According to r2SCAN molecular dynamics, the recoil ejection of H from the surface of initially bare W(110), then modified (added H: 7.1 per nm²) (kick along the outward normal to the H atom, which has 3 H-W bonds to the surface and is outermost, 0.85 nm² cell at 0 K, one trajectory after a recoil of 3.254 eV) has a peak restoring force on H of 2.10 eV/Å, a displacement of H along the outward surface normal at the maximum restoring force of 0.89 Å, an angle between the flight direction and the surface normal as the H comes clear of 22 deg, a parallel kinetic energy E∥ of H on clearing the surface of 0.02 eV, a lattice kinetic energy as the departing H atom clears the slab of 0.01 eV and a greatest atomic displacement in the substrate at the instant the recoiling H escapes of 0.05 Å.